* TiTaNb2 (F-43m): r2SCAN+SOC DOS near E$_{F}$ (about ±0.2 eV) 1.717 states/eV per atom, ⟨v$_{F}$⟩ 4.113 10⁵ m/s
* tetragonal Hf$_{2}$RhAu$_{3}$ (P4mm, tetragonal), uniaxially strained by -1% along [110]: HISS DOS near E$_{F}$ (about ±0.2 eV) 0.325 states/eV per atom, elastic strain energy 1.554 meV per atom, σ (uniaxial, tension positive) -2.875 GPa
* RbLiZnF6 (P312), +0.75% uniaxial strain along [0001]: DFT (LDA) (remark: doubtful: the average over energy may be far from the value at the Fermi level itself, and can even change the other way) DOS near E$_{F}$ (about ±0.2 eV) 1.228 states/eV per atom
* L12 TaCo$_{3}$ (Pm$\bar{3}$m, cubic), +0.75% equibiaxial strain in (001): DFT-HSE06 DOS near E$_{F}$ (about ±0.2 eV) 0.344 states/eV per atom, ⟨v$_{F}$⟩ 4.443 10⁵ m/s, elastic strain energy 1.891 meV per atom, mean in-plane stress (negative in compression) 3.398 GPa
* tetragonal Zr$_{2}$TaIr (P4$_{2}$/mmc, tetragonal), same cell size and shape as Ti$_{2}$TaIr: DFT (LDA) DOS near E$_{F}$ (about ±0.2 eV) 0.721 states/eV per atom
* cubic Li$_{2}$PtSb (F$\bar{4}$3m, cubic): LDA (VWN) DOS near E$_{F}$ (about ±0.2 eV) 0.302 states/eV per atom, ⟨v$_{F}$⟩ 8.273 10⁵ m/s
* rhombohedral TaAl$_{4}$ (R$\bar{3}$m, rhombohedral): DFT-r2SCAN DOS near E$_{F}$ (about ±0.2 eV) 0.438 states/eV per atom, Drude plasma energy ħω_p averaged over directions 6.715 eV, ab-plane unscreened plasma frequency 7.733 eV, unscreened plasma frequency along c 3.963 eV, ⟨ρλ⟩ (orientational average) 9.553 10⁻¹⁶ Ω m², basal-plane resistivity scaling figure of merit (ρ$_{0λ}$) 7.455 10⁻¹⁶ Ω m²
* cubic BaO$_{2}$ (Fm$\bar{3}$m, cubic): DFT-r2SCAN (remark: doubtful: a missing or small moment may come from starting with too little spin, or none) DOS near E$_{F}$ (about ±0.2 eV) 3.035 states/eV per atom, ⟨v$_{F}$⟩ 1.149 10⁵ m/s, energy relative to the I4/mmm phase 1029 meV per atom
* orthorhombic TaRh$_{2}$ (Cmmm, orthorhombic), -0.8% equibiaxial strain in (001): DFT-r2SCAN DOS near E$_{F}$ (about ±0.2 eV) 0.464 states/eV per atom, elastic strain energy 2.383 meV per atom, mean in-plane stress (negative in compression) -3.223 GPa
* tetragonal CaLuZn (I4mm, tetragonal): LDA+SOC DOS near E$_{F}$ (about ±0.2 eV) 0.919 states/eV per atom, ⟨v$_{F}$⟩ 2.774 10⁵ m/s
* monoclinic Au$_{2}$HgSnSeTe$_{3}$ (Cm, monoclinic): DFT-PBEsol DOS near E$_{F}$ (about ±0.2 eV) 0.153 states/eV per atom
* cubic MgPdCuGa (F$\bar{4}$3m, cubic): DFT-r2SCAN DOS near E$_{F}$ (about ±0.2 eV) 0.285 states/eV per atom, ⟨v$_{F}$⟩ 11.41 10⁵ m/s
* hexagonal Ta$_{2}$N (P6$_{3}$/mmc, hexagonal), same cell size and shape as Mo$_{2}$N: r2SCAN-L DOS near E$_{F}$ (about ±0.2 eV) 0.441 states/eV per atom
* tetragonal LaNiSi (I4$_{1}$md, tetragonal): OFR2 DOS near E$_{F}$ (about ±0.2 eV) 0.769 states/eV per atom
* monoclinic WNb (P2$_{1}$/m, monoclinic): DFT-r2SCAN DOS near E$_{F}$ (about ±0.2 eV) 0.682 states/eV per atom, ⟨v$_{F}$⟩ 6.027 10⁵ m/s, Drude plasma energy ħω_p averaged over directions 7.591 eV, ⟨ρλ⟩ (orientational average) 7.260 10⁻¹⁶ Ω m²
* tetragonal Au$_{4}$Sc (I4/m, tetragonal): DFT-PBEsol DOS near E$_{F}$ (about ±0.2 eV) 0.267 states/eV per atom, Drude plasma energy ħω_p averaged over directions 4.619 eV, ab-plane unscreened plasma frequency 4.613 eV, unscreened plasma frequency along c 4.631 eV, ⟨ρλ⟩ (orientational average) 16.64 10⁻¹⁶ Ω m², basal-plane resistivity scaling figure of merit (ρ$_{0λ}$) 16.85 10⁻¹⁶ Ω m²
* tetragonal NbTa$_{2}$Mo$_{5}$ (I4/mmm, tetragonal): DFT (LDA) DOS near E$_{F}$ (about ±0.2 eV) 0.508 states/eV per atom
* orthorhombic CoIrGe$_{2}$ (Pmn2$_{1}$, orthorhombic): r2SCAN+SOC DOS near E$_{F}$ (about ±0.2 eV) 0.706 states/eV per atom
* orthorhombic PbSi$_{4}$C (Imm2, orthorhombic), uniaxially strained by -2.4% along [010]: DFT-r2SCAN DOS near E$_{F}$ (about ±0.2 eV) 0.243 states/eV per atom, elastic strain energy 4.917 meV per atom, σ (uniaxial, tension positive) -3.557 GPa
* tetragonal ordered Ba$_{0.5}$Ca$_{0.5}$RhGe (P4mm, tetragonal): MS1 DOS near E$_{F}$ (about ±0.2 eV) 0.486 states/eV per atom
* Mg2Cu3Zn3 (Amm2): r2SCAN+SOC DOS near E$_{F}$ (about ±0.2 eV) 0.206 states/eV per atom
* shandite-type Ni$_{3}$In$_{2}$Se$_{2}$, -0.75% equibiaxial strain in (11$\bar{2}$0): r2SCAN+rVV10 DOS near E$_{F}$ (about ±0.2 eV) 0.496 states/eV per atom, elastic strain energy 0.896 meV per atom, mean in-plane stress (negative in compression) -1.136 GPa
* tetragonal Sr$_{2}$CaAu (P4mm, tetragonal): DFT-HSE06 DOS near E$_{F}$ (about ±0.2 eV) 0.795 states/eV per atom
* cubic Cu$_{3}$Si (Pm$\bar{3}$m, cubic): r2SCAN+rVV10 DOS near E$_{F}$ (about ±0.2 eV) 0.268 states/eV per atom, ⟨v$_{F}$⟩ 10.21 10⁵ m/s, Drude plasma energy ħω_p averaged over directions 8.251 eV, ⟨ρλ⟩ (orientational average) 7.821 10⁻¹⁶ Ω m²
* rhombohedral Zr$_{2}$BiSb (R3m, rhombohedral), uniaxially strained by -2.25% along [0001]: DFT-PBEsol DOS near E$_{F}$ (about ±0.2 eV) 0.286 states/eV per atom, ⟨v$_{F}$⟩ 3.016 10⁵ m/s, elastic strain energy 2.491 meV per atom, σ (uniaxial, tension positive) -1.413 GPa
* cubic TaZr$_{3}$C$_{4}$ (Pm$\bar{3}$m, cubic): DFT-PBEsol DOS near E$_{F}$ (about ±0.2 eV) 0.214 states/eV per atom
* tetragonal Mg$_{3}$YPd$_{4}$ (P4/mmm, tetragonal): MS2 DOS near E$_{F}$ (about ±0.2 eV) 0.369 states/eV per atom
* tetragonal BaMg$_{2}$AgAu (I4mm, tetragonal): DFT-r2SCAN DOS near E$_{F}$ (about ±0.2 eV) 0.464 states/eV per atom, Drude plasma energy ħω_p averaged over directions 4.636 eV, ab-plane unscreened plasma frequency 4.907 eV, unscreened plasma frequency along c 4.040 eV, ⟨ρλ⟩ (orientational average) 16.57 10⁻¹⁶ Ω m², basal-plane resistivity scaling figure of merit (ρ$_{0λ}$) 14.71 10⁻¹⁶ Ω m²
* orthorhombic WMo$_{5}$ (Cmmm, orthorhombic): DFT-PBEsol DOS near E$_{F}$ (about ±0.2 eV) 0.601 states/eV per atom, Drude plasma energy ħω_p averaged over directions 8.253 eV, ⟨ρλ⟩ (orientational average) 6.460 10⁻¹⁶ Ω m²
* tetragonal Ta$_{5}$Fe (P4/mmm, tetragonal), -2.4% equibiaxial strain in (100): DFT-r2SCAN DOS near E$_{F}$ (about ±0.2 eV) 0.899 states/eV per atom, spin polarization near E$_{F}$ 6.11 %, largest local magnetic moment (spin contribution) 1.675 μB, elastic strain energy 15.66 meV per atom, mean in-plane stress (negative in compression) -6.025 GPa
* orthorhombic Hf$_{2}$TiCN$_{2}$ (Imm2, orthorhombic): DFT-HSE06 DOS near E$_{F}$ (about ±0.2 eV) 0.247 states/eV per atom
* tetragonal V$_{3}$Mo$_{5}$ (P4/mmm, tetragonal), P = 8 GPa: r2SCAN+rVV10 (remark: doubtful: the average over energy may be far from the value at the Fermi level itself, and can even change the other way) DOS near E$_{F}$ (about ±0.2 eV) 0.524 states/eV per atom